compound & symmetry & case & method & remark & result \\
\hline
Ca2ZnN2 & I4/mmm & +2.4% uniaxial strain along [110] & DFT-PBE & without LO-TO splitting & highest-frequency Γ mode without LO–TO splitting 661 1/cm \\
Sn5S3Te2 & R-3m & - & SevenNet-l3i5 (machine-learned potential) & - & heat of formation -0.35 eV per atom \\